Relaxed structures from a DFT study of interstitial Si at the threading edge (a-type) dislocation in SiC (P63mc)

They can include metastable forms and reference structures, such as a clean host or a free molecule. Learned potentials proposed many of the starting structures, and made any amorphous part.

The defect in the dipole's cell (C240Si241, charge +2), relaxed in r2SCAN:
481
Lattice="13.9724 -16.1839 0.0157 16.7774 16.1839 -0.0009 0 0 10.0766" pbc="T T T"
Si 14.84 -13.962 0.017
Si 13.507 -11.258 0.015
Si 16.626 -11.312 0.015
Si 10.453 -11.209 0.014
Si 9.01 -8.551 0.009
Si 12.045 -8.575 0.011
Si 7.478 -5.969 0.007
Si 10.496 -5.924 0.009
Si 2.994 -3.28 0.009
Si 8.884 -3.319 0.012
Si 11.83 -3.193 0.009
Si 24.545 -3.028 0.019
Si 9.93 -0.514 0.004
Si 26.521 -0.387 0.031
Si 29.605 -0.437 0.019
Si 4.068 2.102 0.019
Si 7.664 2.104 0.026
Si 28.528 2.272 0.019
Si 25.517 2.357 0.015
Si 9.022 4.919 0.003
Si 18.163 10.336 0.002
Si 16.8 13.041 0.005
Si 13.733 13.084 0.006
Si 4.787 -0.783 0.081
Si 7.088 -0.794 0.107
Si 23.33 -0.267 0.077
C 5.938 -3.483 1.85
C 19.776 2.51 1.832
C 22.708 2.577 1.84
C 14.874 -13.971 1.906
C 13.52 -11.271 1.904
C 16.645 -11.328 1.912
C 10.473 -11.213 1.894
C 9.014 -8.57 1.886
C 12.049 -8.589 1.896
C 15.116 -8.601 1.903
C 18.223 -8.594 1.905
C 21.328 -8.536 1.91
C 7.475 -6.005 1.879
C 10.493 -5.943 1.89
C 13.514 -5.904 1.897
C 16.585 -5.876 1.898
C 19.703 -5.789 1.896
C 22.841 -5.687 1.914
C 3.002 -3.281 1.89
C 8.878 -3.34 1.889
C 11.825 -3.214 1.897
C 14.843 -3.176 1.896
C 17.932 -3.112 1.898
C 24.554 -3.023 1.923
C 21.139 -2.934 1.875
C 4.653 -0.7 1.928
C 7.244 -0.73 1.946
C 1.831 -0.499 1.879
C 10.005 -0.527 1.884
C 12.95 -0.454 1.888
C 15.954 -0.417 1.884
C 26.56 -0.38 1.916
C 29.598 -0.438 1.906
C 18.985 -0.31 1.867
C 23.609 -0.127 1.941
C 4.14 2.079 1.902
C 7.543 2.067 1.908
C 10.802 2.226 1.895
C 13.907 2.29 1.884
C 16.911 2.333 1.868
C 28.561 2.268 1.902
C 25.589 2.388 1.889
C 5.836 4.81 1.896
C 8.992 4.898 1.903
C 12.117 4.984 1.893
C 15.184 5.012 1.883
C 18.178 5.072 1.868
C 21.196 5.13 1.877
C 24.243 5.072 1.879
C 10.458 7.703 1.897
C 13.564 7.699 1.889
C 16.614 7.698 1.882
C 19.648 7.679 1.877
C 22.725 7.65 1.88
C 21.187 10.206 1.876
C 18.163 10.317 1.884
C 12.031 10.41 1.891
C 15.124 10.373 1.888
C 16.799 13.025 1.893
C 13.738 13.072 1.899
Si 13.25 -14.855 2.536
Si 15.04 -12.189 2.53
Si 11.955 -12.143 2.534
Si 10.52 -9.46 2.531
Si 13.57 -9.493 2.531
Si 16.667 -9.516 2.53
Si 19.789 -9.52 2.528
Si 5.939 -6.815 2.524
Si 8.997 -6.839 2.527
Si 12.017 -6.825 2.529
Si 15.066 -6.807 2.528
Si 18.167 -6.768 2.528
Si 21.296 -6.681 2.531
Si 4.431 -4.261 2.519
Si 7.437 -4.29 2.52
Si 10.393 -4.193 2.526
Si 13.37 -4.123 2.527
Si 16.429 -4.084 2.526
Si 19.572 -3.988 2.531
Si 26.097 -3.986 2.542
Si 22.861 -3.824 2.545
Si 5.946 -1.793 2.518
Si 8.692 -1.592 2.529
Si 3.176 -1.525 2.538
Si 11.541 -1.431 2.524
Si 14.514 -1.392 2.522
Si 17.534 -1.341 2.519
Si 20.458 -1.297 2.524
Si 28.019 -1.342 2.544
Si 5.787 0.927 2.466
Si 2.403 1.244 2.51
Si 9.31 1.205 2.508
Si 12.452 1.324 2.515
Si 15.487 1.367 2.514
Si 26.989 1.392 2.539
Si 18.452 1.457 2.511
Si 24.067 1.576 2.541
Si 4.233 3.897 2.504
Si 7.441 3.897 2.504
Si 10.608 4.029 2.513
Si 13.695 4.084 2.515
Si 16.725 4.119 2.511
Si 25.712 4.139 2.532
Si 19.702 4.264 2.515
Si 22.712 4.303 2.522
Si 8.929 6.733 2.517
Si 12.031 6.793 2.518
Si 15.105 6.795 2.518
Si 18.133 6.82 2.517
Si 24.254 6.802 2.525
Si 21.182 6.853 2.522
Si 19.653 9.406 2.522
Si 10.446 9.537 2.518
Si 13.57 9.49 2.52
Si 16.629 9.458 2.521
Si 15.238 12.143 2.524
Si 18.25 12.066 2.525
Si 17.064 14.797 2.524
Si 24.927 -1.26 2.563
Si 21.265 1.871 2.554
Si 21.77 -0.068 4.238
C 5.938 -1.878 4.332
C 13.298 -14.864 4.435
C 11.97 -12.155 4.429
C 15.053 -12.194 4.43
C 10.523 -9.47 4.42
C 13.572 -9.502 4.426
C 16.669 -9.521 4.431
C 19.79 -9.529 4.437
C 8.996 -6.854 4.408
C 5.934 -6.828 4.404
C 12.011 -6.839 4.418
C 15.058 -6.816 4.426
C 18.164 -6.776 4.434
C 21.293 -6.683 4.438
C 4.425 -4.29 4.39
C 7.437 -4.322 4.394
C 10.385 -4.221 4.407
C 13.346 -4.141 4.419
C 16.408 -4.095 4.426
C 19.573 -3.991 4.442
C 26.112 -3.99 4.443
C 22.836 -3.784 4.445
C 8.713 -1.665 4.405
C 3.219 -1.547 4.409
C 11.495 -1.457 4.416
C 14.456 -1.413 4.413
C 17.474 -1.356 4.405
C 28.091 -1.355 4.435
C 20.447 -1.288 4.366
C 25.053 -1.277 4.442
C 5.716 1.025 4.419
C 2.438 1.247 4.422
C 9.278 1.195 4.424
C 12.401 1.309 4.418
C 15.442 1.344 4.41
C 18.428 1.42 4.398
C 27.039 1.376 4.436
C 24.132 1.589 4.434
C 21.281 1.695 4.353
C 4.235 3.907 4.415
C 7.429 3.873 4.418
C 10.593 4.015 4.416
C 13.675 4.067 4.413
C 16.715 4.093 4.407
C 25.724 4.132 4.426
C 19.705 4.215 4.392
C 22.714 4.272 4.399
C 8.921 6.719 4.42
C 12.021 6.783 4.418
C 15.098 6.78 4.412
C 18.13 6.8 4.402
C 21.178 6.834 4.399
C 24.251 6.791 4.408
C 16.633 9.447 4.409
C 19.649 9.39 4.4
C 10.438 9.537 4.423
C 13.572 9.482 4.418
C 15.261 12.132 4.416
C 18.267 12.054 4.404
C 17.122 14.78 4.417
Si 16.649 -11.334 5.046
Si 9.014 -8.576 5.049
Si 12.049 -8.597 5.05
Si 15.112 -8.612 5.048
Si 18.217 -8.61 5.049
Si 21.327 -8.557 5.05
Si 7.47 -6.021 5.046
Si 10.484 -5.961 5.047
Si 13.497 -5.918 5.047
Si 16.566 -5.894 5.048
Si 3.03 -3.297 5.039
Si 11.789 -3.234 5.045
Si 14.797 -3.193 5.044
Si 17.883 -3.135 5.046
Si 4.768 -0.725 5.008
Si 12.873 -0.472 5.048
Si 15.859 -0.435 5.041
Si 18.846 -0.334 5.035
Si 7.527 2.027 5.041
Si 4.14 2.093 5.028
Si 10.767 2.217 5.04
Si 13.861 2.275 5.04
Si 16.866 2.319 5.04
Si 19.766 2.488 5.038
Si 5.833 4.796 5.034
Si 8.98 4.871 5.03
Si 12.099 4.97 5.035
Si 15.166 5 5.036
Si 18.171 5.062 5.036
Si 21.195 5.121 5.035
Si 22.721 7.646 5.043
Si 10.453 7.683 5.035
Si 13.561 7.689 5.037
Si 16.613 7.69 5.037
Si 19.646 7.673 5.039
Si 21.184 10.194 5.042
Si 18.173 10.31 5.039
Si 12.042 10.397 5.041
Si 15.138 10.362 5.04
Si 16.838 13.015 5.042
Si 13.785 13.062 5.044
Si 14.911 -13.975 5.056
Si 13.535 -11.279 5.052
Si 10.491 -11.215 5.056
Si 19.687 -5.818 5.051
Si 22.844 -5.715 5.051
Si 5.934 -3.526 5.052
Si 8.865 -3.397 5.05
Si 21.102 -3 5.065
Si 24.605 -3.03 5.069
Si 7.219 -0.969 5.088
Si 1.917 -0.51 5.064
Si 9.937 -0.548 5.067
Si 26.68 -0.39 5.07
Si 29.684 -0.448 5.065
Si 23.832 -0.124 5.109
Si 28.609 2.26 5.061
Si 25.649 2.392 5.078
Si 22.732 2.576 5.061
Si 24.25 5.074 5.051
C 14.89 -13.968 6.95
C 13.523 -11.266 6.941
C 16.641 -11.317 6.941
C 10.469 -11.223 6.94
C 9.014 -8.562 6.927
C 12.046 -8.585 6.935
C 15.115 -8.595 6.94
C 18.229 -8.593 6.947
C 21.332 -8.547 6.948
C 7.477 -5.992 6.919
C 10.485 -5.934 6.928
C 13.507 -5.898 6.935
C 16.59 -5.869 6.942
C 19.722 -5.767 6.949
C 22.855 -5.709 6.948
C 5.938 -3.5 6.911
C 3.025 -3.288 6.907
C 8.851 -3.338 6.916
C 11.793 -3.213 6.928
C 14.829 -3.175 6.932
C 17.954 -3.099 6.937
C 5.117 -0.789 6.881
C 6.754 -0.805 6.895
C 2.037 -0.514 6.944
C 9.792 -0.539 6.944
C 12.856 -0.465 6.933
C 15.894 -0.429 6.926
C 18.919 -0.344 6.897
C 4.128 2.107 6.931
C 7.598 2.094 6.938
C 10.809 2.234 6.935
C 13.893 2.286 6.929
C 16.898 2.328 6.922
C 28.578 2.262 6.949
C 19.787 2.541 6.89
C 22.671 2.566 6.908
C 5.842 4.793 6.936
C 9.006 4.906 6.925
C 12.121 4.989 6.927
C 15.182 5.016 6.923
C 18.18 5.089 6.913
C 24.232 5.078 6.925
C 21.197 5.17 6.9
C 10.465 7.697 6.93
C 13.567 7.704 6.928
C 16.617 7.711 6.92
C 19.647 7.7 6.913
C 22.726 7.674 6.917
C 21.187 10.218 6.915
C 18.171 10.329 6.918
C 12.037 10.41 6.936
C 15.135 10.381 6.928
C 16.835 13.029 6.924
C 13.765 13.073 6.932
C 24.574 -3.041 6.96
C 21.233 -2.858 6.95
C 26.631 -0.397 6.958
C 29.693 -0.447 6.951
C 23.62 -0.294 6.955
C 25.574 2.339 6.958
Si 4.563 -2.499 7.549
Si 20.128 0.847 7.528
Si 18.278 3.358 7.547
Si 21.217 3.482 7.548
Si 16.543 -13.116 7.575
Si 13.391 -13.039 7.578
Si 12.018 -10.351 7.573
Si 15.099 -10.394 7.571
Si 18.237 -10.444 7.571
Si 8.993 -10.29 7.571
Si 7.493 -7.703 7.566
Si 10.529 -7.686 7.568
Si 13.57 -7.687 7.568
Si 16.655 -7.688 7.568
Si 19.765 -7.633 7.57
Si 22.867 -7.579 7.57
Si 5.946 -5.182 7.566
Si 8.952 -5.083 7.569
Si 11.955 -4.996 7.565
Si 15.003 -4.974 7.564
Si 18.101 -4.915 7.561
Si 24.47 -4.85 7.574
Si 21.274 -4.786 7.566
Si 7.322 -2.536 7.57
Si 10.226 -2.32 7.566
Si 13.231 -2.255 7.562
Si 16.291 -2.216 7.558
Si 26.254 -2.175 7.582
Si 19.449 -2.095 7.555
Si 23.057 -2.056 7.572
Si 3.756 0.337 7.573
Si 8.077 0.339 7.588
Si 0.575 0.448 7.569
Si 11.224 0.457 7.57
Si 14.284 0.505 7.562
Si 28.243 0.498 7.587
Si 17.297 0.56 7.555
Si 25.222 0.581 7.617
Si 22.371 0.871 7.561
Si 5.855 2.923 7.573
Si 9.138 3.096 7.559
Si 12.292 3.195 7.559
Si 15.342 3.239 7.557
Si 27.127 3.206 7.587
Si 24.179 3.358 7.571
Si 7.397 5.772 7.556
Si 10.528 5.869 7.555
Si 13.627 5.914 7.556
Si 16.656 5.958 7.555
Si 19.668 5.988 7.557
Si 22.73 5.967 7.563
Si 21.187 8.51 7.561
Si 12.018 8.604 7.558
Si 15.099 8.608 7.558
Si 18.14 8.587 7.558
Si 19.717 11.153 7.559
Si 13.624 11.289 7.56
Si 16.695 11.259 7.559
Si 18.414 13.898 7.56
Si 15.377 13.963 7.561
C 7.495 -7.691 9.446
C 5.951 -5.153 9.437
C 4.505 -2.484 9.43
C 7.38 -2.497 9.44
C 3.56 0.367 9.439
C 8.274 0.379 9.445
C 17.443 0.576 9.444
C 20.414 0.859 9.422
C 22.052 0.874 9.447
C 15.39 3.254 9.445
C 18.318 3.363 9.418
C 24.137 3.352 9.434
C 21.218 3.524 9.414
C 16.672 5.964 9.441
C 19.673 6.002 9.435
C 22.733 5.977 9.44
C 21.193 8.518 9.442
C 18.138 8.593 9.444
C 19.703 11.158 9.447
C 14.438 -15.723 9.466
C 16.512 -13.107 9.478
C 13.348 -13.031 9.471
C 15.089 -10.385 9.471
C 18.239 -10.442 9.476
C 8.98 -10.289 9.451
C 12.004 -10.345 9.463
C 10.532 -7.68 9.456
C 13.575 -7.675 9.464
C 16.663 -7.677 9.468
C 19.767 -7.617 9.472
C 22.869 -7.563 9.478
C 8.97 -5.066 9.453
C 11.975 -4.978 9.46
C 15.026 -4.956 9.462
C 18.118 -4.896 9.463
C 21.274 -4.773 9.469
C 24.454 -4.836 9.477
C 10.28 -2.295 9.455
C 13.288 -2.237 9.458
C 16.351 -2.199 9.46
C 26.19 -2.166 9.483
C 19.508 -2.086 9.459
C 22.972 -2.059 9.501
C 11.337 0.48 9.451
C 14.385 0.522 9.453
C 28.141 0.506 9.476
C 25.058 0.586 9.501
C 5.861 2.883 9.471
C 9.174 3.114 9.466
C 12.338 3.211 9.457
C 27.08 3.213 9.465
C 7.4 5.779 9.463
C 10.542 5.885 9.461
C 13.645 5.926 9.452
C 12.019 8.616 9.457
C 15.099 8.617 9.45
C 13.605 11.301 9.457
C 16.677 11.27 9.452
C 18.36 13.91 9.451
C 15.32 13.973 9.457
Si 21.229 -2.919 10.049
Si 19.839 2.544 10.032
Si 22.612 2.565 10.049
Si 15.113 -8.587 10.087
Si 18.228 -8.591 10.084
Si 21.332 -8.542 10.088
Si 13.519 -5.886 10.084
Si 16.597 -5.86 10.08
Si 19.719 -5.771 10.072
Si 22.858 -5.716 10.088
Si 5.938 -3.436 10.065
Si 14.862 -3.158 10.08
Si 17.977 -3.086 10.07
Si 1.903 -0.501 10.073
Si 12.944 -0.447 10.079
Si 15.994 -0.407 10.07
Si 19.114 -0.294 10.055
Si 10.862 2.248 10.079
Si 13.946 2.302 10.074
Si 16.951 2.352 10.062
Si 5.842 4.79 10.074
Si 12.142 5.001 10.076
Si 15.202 5.032 10.072
Si 18.198 5.102 10.065
Si 24.219 5.083 10.079
Si 21.2 5.196 10.078
Si 10.474 7.704 10.075
Si 13.574 7.714 10.075
Si 16.622 7.719 10.075
Si 19.652 7.718 10.077
Si 22.732 7.689 10.08
Si 21.192 10.241 10.08
Si 12.033 10.418 10.074
Si 15.127 10.39 10.077

The defect in the dipole's cell (C240Si241, charge +2), relaxed in r2SCAN:
481
Lattice="13.9724 -16.1839 0.0157 16.7774 16.1839 -0.0009 0 0 10.0766" pbc="T T T"
Si 3.013 -3.272 0.004
Si 8.902 -3.334 0.008
Si 11.847 -3.201 0.011
Si 14.887 -3.147 0.013
Si 18.023 -3.051 0.014
Si 9.938 -0.523 0.007
Si 12.945 -0.445 0.009
Si 15.992 -0.386 0.021
Si 4.052 2.114 0.01
Si 7.641 2.101 0.025
Si 10.836 2.245 0.008
Si 13.914 2.314 0.009
Si 16.907 2.393 0.006
Si 9.003 4.917 0.004
Si 12.121 5 0.004
Si 15.173 5.053 0.004
Si 4.812 -0.772 0.073
Si 7.114 -0.805 0.107
Si 19.147 -0.263 0.067
C 5.961 -3.474 1.848
C 22.622 2.483 1.832
C 19.695 2.592 1.839
C 14.852 -13.964 1.897
C 10.433 -11.254 1.883
C 13.5 -11.275 1.895
C 16.631 -11.306 1.907
C 9 -8.6 1.879
C 12.039 -8.608 1.89
C 15.118 -8.587 1.9
C 18.236 -8.556 1.907
C 21.332 -8.531 1.91
C 7.484 -6.016 1.874
C 10.504 -5.968 1.886
C 13.529 -5.906 1.897
C 16.616 -5.843 1.901
C 22.903 -5.758 1.897
C 19.764 -5.71 1.912
C 8.909 -3.372 1.884
C 3.029 -3.266 1.886
C 11.85 -3.226 1.9
C 14.881 -3.164 1.908
C 24.635 -3.081 1.899
C 18.011 -3.049 1.919
C 21.41 -2.932 1.874
C 7.305 -0.763 1.932
C 4.687 -0.676 1.926
C 1.848 -0.491 1.872
C 10.026 -0.542 1.888
C 12.956 -0.451 1.895
C 15.949 -0.38 1.906
C 26.566 -0.412 1.885
C 29.609 -0.443 1.892
C 23.512 -0.314 1.867
C 18.839 -0.11 1.923
C 4.106 2.103 1.897
C 7.497 2.059 1.906
C 10.763 2.216 1.899
C 13.862 2.303 1.894
C 25.507 2.302 1.87
C 28.526 2.251 1.885
C 16.821 2.419 1.881
C 5.818 4.823 1.895
C 8.971 4.891 1.903
C 12.094 4.977 1.896
C 15.145 5.045 1.888
C 24.202 5.023 1.866
C 18.142 5.115 1.875
C 21.182 5.128 1.874
C 22.725 7.641 1.873
C 10.468 7.674 1.892
C 13.56 7.7 1.888
C 16.608 7.719 1.883
C 19.651 7.688 1.877
C 21.203 10.212 1.872
C 18.181 10.328 1.881
C 12.061 10.384 1.884
C 15.142 10.376 1.883
C 16.826 13.03 1.884
C 13.777 13.061 1.883
Si 13.226 -14.858 2.522
Si 11.93 -12.16 2.52
Si 15.024 -12.181 2.522
Si 10.503 -9.493 2.521
Si 13.568 -9.494 2.525
Si 16.672 -9.489 2.527
Si 19.788 -9.504 2.527
Si 9.001 -6.863 2.521
Si 5.949 -6.823 2.519
Si 12.029 -6.842 2.525
Si 15.091 -6.788 2.528
Si 18.211 -6.708 2.529
Si 21.325 -6.676 2.53
Si 4.454 -4.253 2.514
Si 7.455 -4.3 2.515
Si 10.419 -4.22 2.524
Si 13.403 -4.124 2.53
Si 16.496 -4.045 2.535
Si 23.004 -3.96 2.532
Si 26.163 -4.018 2.528
Si 19.713 -3.842 2.542
Si 5.983 -1.775 2.513
Si 8.727 -1.634 2.525
Si 3.201 -1.506 2.533
Si 11.557 -1.446 2.53
Si 14.527 -1.384 2.537
Si 28.036 -1.351 2.524
Si 22.044 -1.283 2.527
Si 24.987 -1.315 2.519
Si 5.705 0.987 2.474
Si 9.268 1.177 2.51
Si 2.379 1.258 2.504
Si 12.416 1.324 2.523
Si 15.44 1.402 2.531
Si 26.95 1.359 2.517
Si 23.968 1.45 2.512
Si 18.341 1.588 2.531
Si 21.128 1.841 2.547
Si 4.21 3.92 2.502
Si 7.414 3.899 2.504
Si 10.582 4.021 2.516
Si 13.668 4.095 2.522
Si 25.662 4.075 2.513
Si 16.676 4.18 2.524
Si 22.669 4.241 2.514
Si 19.664 4.313 2.517
Si 8.926 6.726 2.518
Si 12.032 6.778 2.519
Si 15.095 6.816 2.521
Si 21.183 6.85 2.519
Si 24.237 6.764 2.516
Si 18.123 6.852 2.52
Si 19.668 9.414 2.519
Si 10.49 9.488 2.515
Si 13.593 9.482 2.517
Si 16.643 9.473 2.519
Si 15.271 12.144 2.516
Si 18.276 12.077 2.52
Si 17.08 14.803 2.514
Si 17.588 -1.288 2.561
Si 20.701 -0.067 4.233
C 5.957 -1.864 4.327
C 13.27 -14.865 4.422
C 11.947 -12.17 4.415
C 15.041 -12.185 4.422
C 10.507 -9.505 4.411
C 13.575 -9.502 4.42
C 16.679 -9.49 4.429
C 19.791 -9.516 4.436
C 9.001 -6.878 4.404
C 12.026 -6.855 4.416
C 5.945 -6.836 4.399
C 15.088 -6.795 4.427
C 18.216 -6.708 4.435
C 21.328 -6.679 4.437
C 4.446 -4.283 4.385
C 7.454 -4.331 4.39
C 10.412 -4.245 4.406
C 13.38 -4.141 4.423
C 16.477 -4.054 4.437
C 22.997 -3.96 4.442
C 26.179 -4.024 4.428
C 19.731 -3.802 4.443
C 8.745 -1.704 4.402
C 3.241 -1.528 4.405
C 11.504 -1.47 4.419
C 14.449 -1.405 4.425
C 28.088 -1.363 4.417
C 17.451 -1.309 4.436
C 22.041 -1.272 4.373
C 25.035 -1.322 4.407
C 5.657 1.059 4.418
C 9.244 1.176 4.426
C 2.415 1.26 4.415
C 12.363 1.309 4.427
C 26.987 1.345 4.41
C 15.385 1.375 4.43
C 23.986 1.421 4.397
C 18.278 1.587 4.429
C 21.126 1.707 4.355
C 4.214 3.927 4.412
C 7.406 3.871 4.417
C 10.569 4.009 4.419
C 13.651 4.076 4.421
C 25.667 4.057 4.407
C 16.661 4.163 4.42
C 22.667 4.205 4.391
C 19.657 4.282 4.395
C 8.92 6.713 4.42
C 12.028 6.767 4.419
C 15.091 6.804 4.415
C 18.12 6.837 4.403
C 21.179 6.833 4.396
C 24.236 6.752 4.4
C 19.665 9.399 4.397
C 10.49 9.479 4.419
C 13.6 9.474 4.413
C 16.65 9.463 4.406
C 15.294 12.134 4.407
C 18.293 12.065 4.398
C 17.13 14.787 4.408
Si 14.886 -13.969 5.046
Si 10.45 -11.261 5.04
Si 13.516 -11.282 5.042
Si 16.638 -11.313 5.041
Si 9.002 -8.606 5.04
Si 12.042 -8.618 5.043
Si 15.118 -8.597 5.045
Si 18.236 -8.573 5.048
Si 21.33 -8.552 5.049
Si 7.48 -6.033 5.041
Si 10.496 -5.985 5.044
Si 13.515 -5.922 5.047
Si 19.758 -5.739 5.049
Si 5.954 -3.522 5.046
Si 8.893 -3.426 5.05
Si 3.053 -3.282 5.034
Si 11.812 -3.246 5.047
Si 24.678 -3.096 5.048
Si 4.793 -0.697 5.002
Si 26.648 -0.422 5.043
Si 23.633 -0.33 5.035
Si 7.485 2.017 5.042
Si 4.109 2.115 5.024
Si 10.731 2.21 5.044
Si 28.567 2.243 5.042
Si 25.547 2.295 5.04
Si 22.638 2.482 5.037
Si 5.817 4.807 5.033
Si 8.96 4.866 5.031
Si 12.08 4.964 5.04
Si 15.128 5.036 5.046
Si 24.208 5.023 5.036
Si 18.132 5.111 5.045
Si 21.177 5.12 5.032
Si 22.721 7.636 5.037
Si 10.469 7.656 5.035
Si 13.561 7.691 5.039
Si 16.609 7.714 5.039
Si 19.649 7.683 5.037
Si 21.2 10.199 5.038
Si 18.191 10.321 5.035
Si 12.078 10.372 5.035
Si 15.158 10.368 5.036
Si 16.862 13.021 5.034
Si 13.819 13.052 5.031
Si 16.602 -5.859 5.051
Si 22.918 -5.783 5.052
Si 14.831 -3.181 5.052
Si 17.955 -3.061 5.065
Si 21.446 -2.996 5.066
Si 7.265 -1.021 5.1
Si 9.944 -0.561 5.067
Si 1.925 -0.501 5.056
Si 12.864 -0.469 5.057
Si 29.679 -0.452 5.05
Si 15.821 -0.401 5.064
Si 18.637 -0.122 5.101
Si 13.814 2.287 5.053
Si 16.764 2.413 5.071
Si 19.672 2.584 5.057
C 14.871 -13.965 6.939
C 13.506 -11.271 6.931
C 16.629 -11.304 6.936
C 10.441 -11.249 6.925
C 9.004 -8.583 6.919
C 12.04 -8.599 6.929
C 15.116 -8.586 6.938
C 18.234 -8.571 6.946
C 21.331 -8.543 6.947
C 7.485 -6.002 6.914
C 10.494 -5.95 6.924
C 13.519 -5.899 6.936
C 16.611 -5.847 6.947
C 19.751 -5.733 6.946
C 22.884 -5.735 6.95
C 5.954 -3.5 6.906
C 8.869 -3.353 6.914
C 3.044 -3.281 6.902
C 11.809 -3.221 6.929
C 14.851 -3.165 6.94
C 24.612 -3.066 6.939
C 5.133 -0.783 6.875
C 6.768 -0.807 6.89
C 2.043 -0.508 6.937
C 9.794 -0.548 6.943
C 12.848 -0.463 6.941
C 29.691 -0.451 6.937
C 15.873 -0.405 6.949
C 26.616 -0.42 6.929
C 18.857 -0.297 6.948
C 23.564 -0.337 6.899
C 4.109 2.117 6.927
C 7.577 2.093 6.939
C 10.781 2.232 6.94
C 28.548 2.248 6.93
C 13.857 2.298 6.943
C 25.523 2.301 6.92
C 22.622 2.534 6.887
C 19.736 2.575 6.907
C 5.828 4.801 6.934
C 8.988 4.904 6.926
C 12.101 4.988 6.931
C 15.155 5.036 6.932
C 24.205 5.049 6.912
C 18.154 5.116 6.919
C 21.18 5.169 6.897
C 10.468 7.684 6.93
C 13.565 7.706 6.928
C 16.613 7.726 6.921
C 19.647 7.707 6.912
C 22.724 7.666 6.912
C 21.198 10.221 6.91
C 18.185 10.336 6.914
C 12.059 10.396 6.928
C 15.15 10.384 6.922
C 16.854 13.032 6.917
C 13.79 13.065 6.919
C 17.989 -3.069 6.955
C 21.319 -2.859 6.951
C 16.844 2.367 6.952
Si 4.581 -2.492 7.545
Si 22.323 0.834 7.527
Si 24.135 3.322 7.548
Si 21.19 3.482 7.546
Si 16.526 -13.107 7.569
Si 13.365 -13.046 7.564
Si 11.994 -10.368 7.562
Si 15.084 -10.388 7.565
Si 18.228 -10.428 7.568
Si 8.968 -10.315 7.559
Si 7.49 -7.714 7.56
Si 10.522 -7.705 7.562
Si 13.566 -7.691 7.565
Si 16.659 -7.671 7.568
Si 19.774 -7.611 7.568
Si 22.876 -7.592 7.571
Si 5.958 -5.182 7.562
Si 8.962 -5.098 7.566
Si 11.964 -5.006 7.564
Si 15.017 -4.966 7.568
Si 18.127 -4.888 7.569
Si 24.497 -4.87 7.563
Si 21.313 -4.782 7.566
Si 7.341 -2.547 7.568
Si 10.24 -2.33 7.566
Si 13.243 -2.255 7.567
Si 16.308 -2.194 7.575
Si 26.273 -2.193 7.561
Si 19.479 -2.058 7.568
Si 23.091 -2.089 7.556
Si 3.761 0.343 7.566
Si 8.081 0.34 7.587
Si 0.572 0.448 7.558
Si 11.215 0.456 7.574
Si 14.263 0.521 7.579
Si 25.183 0.542 7.557
Si 28.228 0.482 7.565
Si 17.253 0.602 7.607
Si 20.08 0.884 7.556
Si 5.836 2.93 7.571
Si 9.114 3.095 7.562
Si 12.261 3.197 7.567
Si 27.084 3.175 7.56
Si 15.297 3.265 7.578
Si 18.233 3.392 7.566
Si 7.384 5.776 7.555
Si 10.513 5.863 7.557
Si 13.604 5.922 7.562
Si 16.633 5.978 7.562
Si 19.655 5.996 7.558
Si 22.716 5.958 7.556
Si 21.19 8.511 7.557
Si 12.02 8.596 7.556
Si 15.097 8.614 7.557
Si 18.142 8.595 7.556
Si 19.731 11.16 7.555
Si 13.641 11.285 7.552
Si 16.709 11.264 7.554
Si 18.43 13.903 7.553
Si 15.393 13.961 7.55
C 8.955 -10.312 9.44
C 7.492 -7.7 9.439
C 10.523 -7.697 9.45
C 5.962 -5.153 9.433
C 8.98 -5.08 9.448
C 4.525 -2.477 9.428
C 7.401 -2.505 9.433
C 3.572 0.372 9.434
C 8.284 0.38 9.443
C 25.046 0.55 9.446
C 22.041 0.845 9.42
C 20.401 0.885 9.444
C 27.042 3.183 9.445
C 24.101 3.321 9.418
C 18.281 3.391 9.43
C 21.197 3.523 9.412
C 16.648 5.981 9.446
C 19.66 6.008 9.437
C 22.719 5.97 9.433
C 21.195 8.52 9.438
C 15.094 8.621 9.449
C 18.139 8.6 9.443
C 19.717 11.165 9.444
C 13.621 11.295 9.448
C 16.69 11.273 9.447
C 18.378 13.915 9.444
C 15.34 13.969 9.445
C 14.443 -15.723 9.456
C 16.495 -13.097 9.472
C 13.325 -13.038 9.458
C 11.978 -10.361 9.454
C 15.072 -10.379 9.465
C 18.228 -10.425 9.474
C 13.568 -7.678 9.461
C 16.664 -7.66 9.469
C 19.775 -7.592 9.475
C 22.876 -7.579 9.473
C 11.982 -4.987 9.459
C 15.039 -4.948 9.467
C 18.145 -4.868 9.474
C 24.481 -4.858 9.464
C 21.315 -4.77 9.469
C 10.295 -2.304 9.455
C 13.304 -2.236 9.465
C 16.376 -2.177 9.477
C 26.219 -2.185 9.461
C 19.569 -2.056 9.498
C 23.038 -2.084 9.459
C 11.335 0.479 9.455
C 14.374 0.537 9.466
C 28.138 0.49 9.455
C 17.42 0.617 9.488
C 5.841 2.891 9.468
C 9.15 3.114 9.469
C 12.307 3.213 9.463
C 15.347 3.28 9.458
C 7.386 5.784 9.462
C 10.526 5.876 9.461
C 13.62 5.932 9.455
C 12.018 8.607 9.453
Si 21.329 -2.916 10.048
Si 22.574 2.532 10.033
Si 19.801 2.575 10.047
Si 14.823 -13.959 10.084
Si 13.487 -11.263 10.082
Si 16.613 -11.299 10.087
Si 10.425 -11.237 10.076
Si 8.999 -8.572 10.077
Si 12.036 -8.59 10.081
Si 15.111 -8.579 10.084
Si 18.231 -8.567 10.086
Si 21.331 -8.537 10.088
Si 7.485 -5.978 10.079
Si 10.502 -5.941 10.081
Si 13.528 -5.887 10.084
Si 16.618 -5.837 10.083
Si 19.75 -5.737 10.085
Si 22.889 -5.74 10.073
Si 5.955 -3.435 10.063
Si 24.593 -3.058 10.072
Si 1.914 -0.495 10.065
Si 26.525 -0.406 10.072
Si 29.611 -0.44 10.082
Si 23.376 -0.294 10.055
Si 25.478 2.317 10.065
Si 28.503 2.257 10.077
Si 5.827 4.801 10.072
Si 18.174 5.127 10.074
Si 24.192 5.054 10.065
Si 21.185 5.194 10.076
Si 10.475 7.69 10.073
Si 13.569 7.716 10.075
Si 16.616 7.733 10.076
Si 19.651 7.725 10.077
Si 22.729 7.681 10.074
Si 21.203 10.243 10.076
Si 18.176 10.343 10.076
Si 12.054 10.403 10.068
Si 15.14 10.392 10.073
Si 16.82 13.044 10.074
Si 13.76 13.075 10.068
